amorphous HfO2 with 6.7 OH/nm², tetrakis(dimethylamido)hafnium adsorbed on a full inhibitor layer of butanoic acid (bound by nPrCOOH + OH* → C4H7O2* + H2O; 5.0 per nm²), less one molecule per cell,, surface cell area 1.19 nm², p = 10 Pa; transition-state theory on r²SCAN+rVV10 (remark: not checked against measurements; one patch of a glass that a learned potential made; with estimated vibrations); log10 of the fractional coverage of physisorbed or chemisorbed intact molecules in equilibrium with the gas at 250 °C, not counting reactions -7.8
SiOCH model surface of methylated a-SiO2 (2.8 Si-CH3/nm², 1.4 OH/nm²), Si(NCO)4 adsorbed, surface cell area 1.45 nm², p = 10 Pa; transition-state theory on r²SCAN+rVV10 (remark: not checked against measurements; one patch of a glass that a learned potential made; the slab may have a lower form); log10 of the fractional coverage of physisorbed or chemisorbed intact molecules in equilibrium with the gas at 250 °C, not counting reactions -7.4
Cu (111), bare, bis(diethylamino)silane adsorbed on a full inhibitor layer of aniline (bound by aniline → C6H6N* + ½ H2; 5.4 per nm²), less one molecule per cell,, surface cell area 1.48 nm², p = 10 Pa; transition-state theory on optB88-vdW//r²SCAN+rVV10 (remark: not checked against measurements; with estimated vibrations); log10 of the fractional coverage of physisorbed or chemisorbed intact molecules in equilibrium with the gas at 250 °C, not counting reactions -8.1
clean (100) surface of TiN, bis(ethylcyclopentadienyl)manganese adsorbed, surface cell area 1.16 nm², p = 10 Pa; transition-state theory on optB88-vdW//r²SCAN+rVV10 (remark: not checked against measurements; crowded by its periodic images; the adsorbed molecule has a nearly broken bond; the gas's spin state is unsure); log10 of the fractional coverage of physisorbed or chemisorbed intact molecules in equilibrium with the gas at 250 °C, not counting reactions 0.0
Ru (0001), bare, tetrakis(dimethylamido)hafnium adsorbed on a full inhibitor layer of (diethylamino)trimethylsilane (bound by SiMe3(NEt2) → SiC7H18N* + ½ H2; 1.9 per nm²), less one molecule per cell,, surface cell area 1.57 nm², p = 10 Pa; transition-state theory on r²SCAN+rVV10 (remark: not checked against measurements; the inhibitors move aside, over an unknown barrier; with estimated vibrations); log10 of the fractional coverage of physisorbed or chemisorbed intact molecules in equilibrium with the gas at 250 °C, not counting reactions 0.0
W (110), bare, MoF6 adsorbed on a full inhibitor layer of butanal (bound by butanal → C4H7O* + ½ H2; 4.0 per nm²), less one molecule per cell,, surface cell area 1.48 nm², p = 10 Pa; transition-state theory on optB88-vdW//r²SCAN+rVV10 (remark: not checked against measurements; with estimated vibrations); log10 of the fractional coverage of physisorbed or chemisorbed intact molecules in equilibrium with the gas at 400 °C, not counting reactions 0.0